Relaxed structures from a DFT study of As on C's site next to Mg on C's site in C (Fd-3m)

They can include metastable forms, forms that only their symmetry keeps from distorting, and reference structures, such as a clean host or a free molecule. Many lattices were held, and may come from another functional. Learned potentials proposed many of the starting structures, and made any amorphous part.

A supercell with the defect (1 As, 214 C and 1 Mg atoms, net moment 1 μB), relaxed in HSE06:
216
Lattice="0 0 10.6793 0 -10.6793 0 10.6793 0 0" pbc="T T T"
C 2.225 -4.888 0.446
C 0.436 -3.109 0.436
C 3.998 -3.115 0.446
C 2.219 -1.326 0.436
C 4.004 -10.234 0.451
C 7.511 -10.223 0.522
C 0.531 -10.108 0.53
C 5.766 -8.45 0.469
C 2.259 -8.425 0.451
C 9.333 -8.401 0.522
C 0.451 -6.665 0.451
C 4.009 -6.664 0.452
C 7.56 -6.656 0.469
C 5.774 -4.899 0.452
C 9.344 -4.894 0.451
C 7.535 -3.149 0.451
C 9.218 -1.421 0.53
C 5.776 -1.341 0.451
C 3.125 -9.336 1.343
C 4.888 -7.558 1.348
C 1.344 -7.55 1.343
C 3.115 -5.777 1.338
C 6.668 -5.778 1.348
C 10.236 -5.777 1.343
C 1.331 -3.997 1.331
C 4.887 -4.005 1.338
C 8.446 -4.015 1.343
C 3.107 -2.221 1.331
C 6.66 -2.234 1.344
C 10.214 -2.236 1.346
C 1.347 -0.424 1.346
C 4.887 -0.447 1.343
C 6.63 -9.348 1.387
C 10.248 -9.293 1.389
C 8.458 -7.52 1.387
C 8.403 -0.459 1.389
C 2.238 -10.229 2.237
C 9.342 -10.232 2.242
C 4.006 -8.45 2.236
C 2.229 -6.665 2.229
C 5.783 -6.673 2.235
C 0.446 -4.888 2.224
C 4.002 -4.892 2.227
C 7.56 -4.896 2.236
C 2.22 -3.11 2.22
C 5.775 -3.119 2.229
C 9.339 -3.128 2.237
C 0.436 -1.326 2.219
C 3.998 -1.336 2.224
C 5.758 -10.234 2.254
C 0.452 -8.425 2.258
C 7.557 -8.447 2.25
C 9.344 -6.648 2.254
C 7.535 -1.342 2.258
C 1.343 -9.336 3.124
C 4.886 -9.344 3.13
C 8.452 -9.342 3.128
C 3.118 -7.559 3.118
C 6.672 -7.562 3.13
C 10.24 -7.545 3.135
C 1.338 -5.777 3.114
C 4.894 -5.784 3.119
C 8.454 -5.776 3.13
C 3.112 -4.002 3.112
C 6.669 -4.008 3.118
C 10.232 -4.008 3.117
C 1.331 -2.221 3.106
C 4.887 -2.228 3.114
C 8.446 -2.233 3.124
C 6.655 -0.451 3.135
C 3.118 -0.443 3.117
C 10.233 -0.444 3.118
C 0.452 -10.234 4.004
C 4.005 -10.235 4.004
C 7.561 -10.239 4.012
C 5.784 -8.455 4.014
C 9.349 -8.451 4.012
C 2.236 -8.45 4.005
C 0.452 -6.664 4.008
C 4.009 -6.674 4.008
C 7.565 -6.674 4.014
C 2.228 -4.892 4.002
C 5.784 -4.899 4.008
C 9.345 -4.895 4.004
C 0.446 -3.115 3.997
C 4.002 -3.118 4.002
C 7.56 -3.126 4.005
C 2.225 -1.336 3.997
C 5.774 -1.342 4.008
C 9.344 -1.342 4.004
C 6.674 -9.35 4.898
C 3.13 -9.344 4.885
C 10.245 -9.344 4.89
C 1.349 -7.558 4.888
C 4.9 -7.566 4.9
C 8.46 -7.564 4.898
C 3.12 -5.784 4.893
C 6.676 -5.79 4.9
C 10.24 -5.776 4.886
C 1.338 -4.004 4.887
C 4.894 -4.01 4.893
C 8.454 -4.02 4.885
C 3.115 -2.228 4.887
C 6.668 -2.239 4.888
C 10.236 -2.233 4.886
C 4.887 -0.451 4.886
C 8.454 -0.455 4.89
C 1.343 -0.447 4.886
C 2.255 -10.234 5.758
C 5.77 -10.245 5.769
C 9.357 -10.247 5.773
C 0.469 -8.45 5.766
C 4.014 -8.455 5.784
C 7.57 -8.46 5.788
C 2.236 -6.673 5.782
C 5.79 -6.68 5.79
C 9.355 -6.66 5.769
C 0.452 -4.899 5.773
C 4.009 -4.899 5.783
C 7.565 -4.904 5.784
C 2.229 -3.119 5.774
C 5.783 -3.126 5.783
C 9.344 -3.145 5.758
C 7.561 -1.359 5.766
C 0.451 -1.341 5.775
C 4.009 -1.342 5.773
C 8.471 -9.36 6.646
C 1.387 -9.348 6.63
C 10.265 -7.527 6.637
C 8.458 -2.277 6.63
C 6.637 -0.476 6.637
C 4.899 -9.35 6.673
C 3.131 -7.562 6.671
C 6.684 -7.574 6.683
C 1.349 -5.778 6.667
C 4.9 -5.79 6.676
C 8.46 -5.789 6.673
C 3.118 -4.008 6.669
C 6.672 -4.021 6.672
C 10.24 -4.025 6.655
C 1.344 -2.234 6.659
C 4.888 -2.239 6.667
C 3.135 -0.451 6.655
C 10.243 -0.454 6.666
C 7.509 -10.323 7.509
C 0.522 -10.223 7.511
C 9.433 -8.399 7.509
C 0.452 -3.149 7.534
C 9.333 -1.413 7.511
C 2.259 -1.342 7.534
C 4.012 -10.239 7.561
C 5.788 -8.46 7.57
C 2.251 -8.447 7.556
C 0.469 -6.656 7.56
C 4.014 -6.674 7.564
C 7.57 -6.678 7.57
C 2.236 -4.896 7.559
C 5.784 -4.904 7.565
C 9.349 -4.902 7.561
C 4.006 -3.126 7.559
C 7.557 -3.141 7.556
C 5.766 -1.359 7.56
C 10.494 -9.221 8.331
C 8.331 -0.705 8.331
C 1.343 -4.015 8.445
C 10.248 -2.28 8.403
C 3.125 -2.233 8.445
C 1.39 -0.459 8.403
C 6.647 -9.36 8.47
C 3.129 -9.342 8.451
C 4.899 -7.564 8.46
C 1.388 -7.52 8.458
C 8.47 -7.537 8.47
C 3.13 -5.776 8.454
C 6.674 -5.789 8.46
C 10.245 -5.781 8.454
C 4.886 -4.02 8.454
C 8.452 -4.019 8.451
C 6.63 -2.277 8.458
C 4.891 -0.455 8.454
Mg 8.79 -9.679 8.789
C 0.531 -1.421 9.217
C 2.243 -10.232 9.342
C 4.012 -8.451 9.348
C 0.523 -8.401 9.333
C 2.255 -6.648 9.343
C 0.452 -4.894 9.343
C 4.005 -4.895 9.344
C 7.561 -4.902 9.348
C 2.238 -3.128 9.339
C 5.758 -3.145 9.343
C 9.342 -3.133 9.342
C 7.511 -1.413 9.333
C 4.004 -1.342 9.343
C 5.774 -10.247 9.357
C 7.509 -8.399 9.432
C 5.77 -6.66 9.355
C 9.357 -6.664 9.356
As 10.057 -0.266 10.056
C 1.39 -9.293 10.247
C 4.891 -9.344 10.244
C 10.243 -7.556 10.243
C 3.135 -7.545 10.239
C 1.343 -5.777 10.235
C 4.887 -5.777 10.24
C 8.454 -5.781 10.244
C 3.118 -4.008 10.232
C 6.655 -4.025 10.24
C 10.233 -4.009 10.233
C 8.403 -2.28 10.248
C 1.347 -2.237 10.213
C 4.887 -2.233 10.236
C 6.666 -0.454 10.243
C 3.119 -0.444 10.233
C 6.637 -7.527 10.265
C 8.331 -9.221 10.493
